r2SCAN molecular dynamics gives the recoil ejection of HfF2 from the surface of monoclinic HfO2(-111), starting from the bare surface, with 2 F put in place of O at 10.7 per nm² (outward normal recoil of the entire HfF2 group, E = 10.88 eV (4 Hf-F bonds to the substrate, Hf depth 1.63 Å from the topmost atom), 1.31 nm² lateral cell, 0 K, 1 trajectory, ejected fragment = kicked atoms + ligands carried along − any that split off) (remark: may be off, as the trajectory didn't conserve energy well) a fragment rise at 179.97 fs of 3.53 Å.